Computed values

[r2SCAN+rVV10//rev-vdW-DF2] the reaction Pt(C2H5)F5* → PtF5* + C2H5* on Pt(111) (remark: this method puts whole depositions too far uphill): reaction energy (each species adsorbed separately) = 0.08 eV
[PBEsol on HSE06 geometries] gallium mononitride, B(Ga)–Zn(Ga) pair, charge 0, spin 1/2, about C1 symmetry, nucleus: Zn with 4 N at 2.01 to 2.14 Å, part of the defect, 3.83 Å from the atom with the most spin: quadrupole coupling eQVzz/h of ⁶⁷Zn = 11.5 MHz, net spin on the atom (in its Voronoi cell) = 0.004 electrons
[optB86b-vdW on r2SCAN geometries] cubic cobalt disilicide (space group #225), solute Ir atoms, rich limits set by the pure elements or spontaneous vacancies, ignoring other compounds (remark: not checked against measurements): equilibrium activation energy of diffusion as an interstitial, from its most stable site (Co-rich) = 2.84 eV, equilibrium activation energy of diffusion as an interstitial, from its most stable site (Si-rich) = 3.47 eV
[RPBE//r2SCAN+rVV10] clean Si(001)-(2×1) with its surface layer replaced by As, neutral Pb atom on Si's site, 2.36 nm² cell (remark: r2SCAN+rVV10 missed its lab check; includes a rearrangement of the surface): segregation energy from the ninth atomic layer to the third atomic layer (under a dimer row) (negative if favourable) = 0.29 eV